1. Ru at the Σ13 (510)[001] symmetric tilt grain boundary in fcc Cu, substituting for Cu, 1.02 solute atoms per nm²: r2SCAN (remark: the functionals differ on the solute's moment) Ru solute magnetic moment 1.37 μB